{"compound": "bare monoclinic HfO2(-111)", "system": "one impact of a neutral 50 eV Ar atom, incident along the normal, aimed at a point 0.1 Å from the highest atom, which is O, on a line that passes 0.10 Å from O at the top and 1.82 Å from Hf 0.9 Å below the top, slab at 0 K", "method": "r2SCAN molecular dynamics", "remark": "not checked against measurements; one trajectory, not a mean", "reflected Ar kinetic energy [eV]": 1.39, "reflected Ar energy as a percentage of its incident energy [%]": 2.8, "angle of reflection θ_r of Ar relative to the normal [degrees]": 22, "lab-frame scattering angle of reflected Ar w.r.t. its incident direction [degrees]": 158}
{"compound": "initially bare Si(100), with buckled dimers (p(2×2)), after adding 10.2 Cl per nm²", "system": "one impact of a neutral 25 eV Ar atom, incident along the normal, aimed at a point 0.1 Å from the middle of the widest gap between the top atoms, on a line that passes 0.29 Å from Cl 1.1 Å below the top and 0.60 Å from Si 3.0 Å below the top, slab at 0 K", "method": "r2SCAN molecular dynamics", "remark": "not checked against measurements; one trajectory, not a mean", "reflected Ar kinetic energy [eV]": 0.60, "reflected Ar energy as a percentage of its incident energy [%]": 2.4, "angle of reflection θ_r of Ar relative to the normal [degrees]": 40, "lab-frame scattering angle of reflected Ar w.r.t. its incident direction [degrees]": 140}
{"compound": "graphite cut parallel to the (0001) plane", "system": "one impact of a neutral 42 eV Ar atom, incident along the normal, on a line that passes 0.70 Å from C at the top and 0.72 Å from C at the top, slab at 0 K", "method": "r2SCAN molecular dynamics", "remark": "not checked against measurements; one trajectory, not a mean", "reflected Ar kinetic energy [eV]": 6.87, "reflected Ar energy as a percentage of its incident energy [%]": 16.4, "angle of reflection θ_r of Ar relative to the normal [degrees]": 5, "lab-frame scattering angle of reflected Ar w.r.t. its incident direction [degrees]": 175}
{"compound": "bare Si0.5Ge0.5(100)-p(2×2) with asymmetric dimers", "system": "one impact of a neutral 25 eV Ar atom, incident along the normal, on a line that passes 0.68 Å from Ge 4.4 Å below the top and 1.25 Å from Si 5.8 Å below the top, slab at 0 K", "method": "r2SCAN molecular dynamics", "remark": "not checked against measurements; the slab is thin for this impact; one trajectory, not a mean", "reflected Ar kinetic energy [eV]": 1.84, "reflected Ar energy as a percentage of its incident energy [%]": 7.3, "kinetic energy of the Ge ejected from the back [eV]": 0.35, "exit angle of the Ge ejected from the back (from the normal) [degrees]": 9, "angle of reflection θ_r of Ar relative to the normal [degrees]": 9, "lab-frame scattering angle of reflected Ar w.r.t. its incident direction [degrees]": 171}
{"compound": "clean W(110) surface", "system": "one impact of a neutral 25 eV Ar atom, incident along the normal, on a line that passes 1.57 Å from W at the top and 1.69 Å from W at the top, slab at 0 K", "method": "r2SCAN molecular dynamics", "remark": "not checked against measurements; one trajectory, not a mean", "reflected Ar kinetic energy [eV]": 5.19, "reflected Ar energy as a percentage of its incident energy [%]": 20.8, "angle of reflection θ_r of Ar relative to the normal [degrees]": 6, "lab-frame scattering angle of reflected Ar w.r.t. its incident direction [degrees]": 174}
{"compound": "initially bare Cu(111), after adding 9.1 Cl per nm²", "system": "one impact of a neutral 25 eV Ar atom, incident along the normal, aimed at a point 0.1 Å from the middle of the widest gap between the top atoms, on a line that passes 0.09 Å from Cu 0.5 Å below the top and 1.39 Å from Cu 2.5 Å below the top, slab at 0 K", "method": "r2SCAN molecular dynamics", "remark": "not checked against measurements; one trajectory, not a mean", "reflected Ar kinetic energy [eV]": 3.41, "reflected Ar energy as a percentage of its incident energy [%]": 13.6, "angle of reflection θ_r of Ar relative to the normal [degrees]": 0, "lab-frame scattering angle of reflected Ar w.r.t. its incident direction [degrees]": 180}
{"compound": "monolayer of MoS2", "system": "one impact of a neutral 15 eV Ar atom, incident along the normal, aimed at a point 0.1 Å from the middle of the widest gap between the top atoms, on a line that passes 1.73 Å from S at the top and 1.87 Å from S at the top, slab at 0 K", "method": "r2SCAN molecular dynamics", "remark": "not checked against measurements; one trajectory, not a mean", "reflected Ar kinetic energy [eV]": 5.66, "reflected Ar energy as a percentage of its incident energy [%]": 37.7, "angle of reflection θ_r of Ar relative to the normal [degrees]": 0, "lab-frame scattering angle of reflected Ar w.r.t. its incident direction [degrees]": 180}
{"compound": "bare Mo(110)", "system": "one impact of a neutral 15 eV Ar atom, incident along the normal, aimed at a point 0.1 Å from the highest Mo atom, on a line that passes 0.10 Å from Mo at the top and 1.47 Å from Mo 2.1 Å below the top, slab at 0 K", "method": "r2SCAN molecular dynamics", "remark": "not checked against measurements; one trajectory, not a mean", "reflected Ar kinetic energy [eV]": 4.43, "reflected Ar energy as a percentage of its incident energy [%]": 29.6, "angle of reflection θ_r of Ar relative to the normal [degrees]": 8, "lab-frame scattering angle of reflected Ar w.r.t. its incident direction [degrees]": 172}